With DFT (PBEsol), we obtain for a sheet of SbI3 a VBM depth below vacuum of 6.09 eV.
Calculations on the (110) surface of NaCr2S4 (space group P2/m) (9.0 Å film) with DFT (PBE) yield a magnetic moment per atom of 0.71 μB/atom.
With HSE06@PBE, we obtain for ordered ZrGe0.5Si0.5O4 (space group P-4m2, #115) a calculated largest energy gap near the Fermi level of 6.356 eV and a calculated highest occupied to lowest unoccupied eigenvalue gap of 6.356 eV.
With DFT (PBEsol), we obtain for the (10-10) face of Mn2NiO3 (space group P-3m1, #164) (5.3 Å thick film) a surface energy of 0.88 J/m^2.
Calculations on the neutral point defect V_{N} in hafnium(III) nitride (HfN) (space group P63/mmc, #194) (+1% biaxial (0001) strain, 36-atom supercell, Hf-rich conditions) with PET-MAD-S 1.6 (machine-learned potential) yield an E_f of -0.25 eV.
With AM05, we obtain for the (111) face of nickel disilicide (NiSi2) (space group Fm-3m, #225) (9.4 Å thick film) a near-Fermi-level density of states (DOS, window half-width ≈ 0.2 eV) of 0.346 states/eV per atom.
With DFT (PBEsol), we obtain for the (100) face of LaMnSi (space group P4/nmm, #129) (10.0 Å thick film) a mean nearest-neighbour (NN) spacing of 2.495 Å, a distance between the top and bottom atomic planes of the slab of 8.269 Å and a smallest interatomic separation of 2.305 Å.
Calculations on the (0001) face of CaMg2Bi2 (space group P-3m1, #164) (22.8 Å thick film) with DFT (PBE) yield a conduction band minimum below the vacuum level of 3.29 eV.